Simulation summary

Within DFT-r2SCAN, TiGa2 (Cmmm) (+2.4% uniaxial strain along [010]) is found to have a density of states within about 0.2 eV of the Fermi level of 0.416 states/eV per atom, an energy relative to the unstrained cell of 3.976 meV/atom and a uniaxial stress, positive in tension of 3.798 GPa.